DFT results

When GaBNP in P3m1 (on the lattice of InBNP) is calculated with PET-OMat-S (machine-learned potential), the single-crystal elastic constant C44 is 23.37 GPa, the Poisson's ratio (Voigt–Reuss–Hill average) is 0.115, the longitudinal sound speed in the polycrystalline material is 5.523 km/s, the polycrystalline shear wave velocity is 3.642 km/s and the elastic Debye temperature θD is 491.1 K.

When InBP2 in P3m1 is calculated with MACE-MPA-0 (machine-learned potential), the single-crystal elastic constant C44 is 21.80 GPa, the Poisson's ratio (Voigt–Reuss–Hill average) is 0.350, the theoretical Vickers hardness (Hv, empirical model) is 3.540 GPa, the longitudinal sound speed in the polycrystalline material is 4.886 km/s, the polycrystalline shear wave velocity is 2.347 km/s and the elastic Debye temperature θD is 298.1 K.

We ran MACE-MPA-0 (machine-learned potential) on rhombohedral GaLuO3 (gallium lutetium oxide) in No. 146 and found that its single-crystal elastic constant C44 is 40.48 GPa, its Poisson's ratio (Voigt–Reuss–Hill average) is 0.297, its longitudinal sound speed in the polycrystalline material is 5.246 km/s, its polycrystalline shear wave velocity is 2.820 km/s and its elastic Debye temperature θD is 407.8 K.

We ran PET-OMAD-S (machine-learned potential) on Zn3SeTe2 in P3m1 and found that its single-crystal elastic constant C44 is 21.48 GPa, its Poisson's ratio (Voigt–Reuss–Hill average) is 0.298, its longitudinal sound speed in the polycrystalline material is 3.911 km/s, its polycrystalline shear wave velocity is 2.098 km/s and its elastic Debye temperature θD is 235.1 K.

When ScGaO3 in R32 is calculated with MACE-MPA-0 (machine-learned potential), the single-crystal elastic constant C44 is 68.33 GPa, the Poisson's ratio (Voigt–Reuss–Hill average) is 0.311, the longitudinal sound speed in the polycrystalline material is 7.536 km/s, the polycrystalline shear wave velocity is 3.943 km/s and the elastic Debye temperature θD is 590.6 K.

We ran MACE-MPA-0 (machine-learned potential) on trigonal In3P2As in No. 156 and found that its single-crystal elastic constant C44 is 22.00 GPa.

When rhombohedral GaAlO3 (gallium aluminum oxide) in No. 155 is calculated with MACE-MPA-0 (machine-learned potential), the single-crystal elastic constant C44 is 105.0 GPa, the Poisson's ratio (Voigt–Reuss–Hill average) is 0.277, the longitudinal sound speed in the polycrystalline material is 8.581 km/s, the polycrystalline shear wave velocity is 4.763 km/s and the elastic Debye temperature θD is 750.1 K.

When trigonal BAl2AsSb2 in No. 156 is calculated with DFT-PBE, the single-crystal elastic constant C44 is 32.72 GPa, the Poisson's ratio (Voigt–Reuss–Hill average) is 0.242, the theoretical Vickers hardness (Hv, empirical model) is 5.982 GPa, the longitudinal sound speed in the polycrystalline material is 5.130 km/s, the polycrystalline shear wave velocity is 2.993 km/s and the elastic Debye temperature θD is 342.7 K.

When hexagonal Co4PtGe (cobalt platinum germanide) in No. 187 is calculated with MACE-MPA-0 (machine-learned potential), the single-crystal elastic constant C44 is 26.49 GPa, the Poisson's ratio (Voigt–Reuss–Hill average) is 0.389, the longitudinal sound speed in the polycrystalline material is 4.967 km/s, the polycrystalline shear wave velocity is 2.115 km/s and the elastic Debye temperature θD is 307.1 K.

When tetragonal stannic oxide (SnO2) in No. 136 (on the lattice of PbO2) is calculated with PET-OMAD-S (machine-learned potential), the single-crystal elastic constant C44 is 61.50 GPa, the Poisson's ratio (Voigt–Reuss–Hill average) is 0.182, the longitudinal sound speed in the polycrystalline material is 4.951 km/s, the polycrystalline shear wave velocity is 3.087 km/s and the elastic Debye temperature θD is 417.1 K. Experiment gives unstrained SnO2 (cassiterite, P42/mnm) a transverse speed of sound of 3.4 km/s. Experiment gives unstrained SnO2 (rutile, P42/mnm) a Poisson's ratio of 0.294 (298 K, Hill average from single-crystal constants, ultrasonic pulse), a longitudinal speed of sound of 6.91 km/s (polycrystal) and a Debye temperature of 563 K.

When trigonal ordered In0.5Sc0.5N in No. 156 is calculated with PET-OMAD-S (machine-learned potential), the single-crystal elastic constant C44 is 43.89 GPa.

We ran DFT-PBE on trigonal ordered Sn0.5Ge0.25Si0.25 in No. 156 (remark: doubtful) and found that its single-crystal elastic constant C44 is 25.41 GPa, its Poisson's ratio (Voigt–Reuss–Hill average) is 0.238, its theoretical Vickers hardness (Hv, empirical model) is 4.773 GPa, its longitudinal sound speed in the polycrystalline material is 4.345 km/s, its polycrystalline shear wave velocity is 2.547 km/s and its elastic Debye temperature θD is 274.2 K.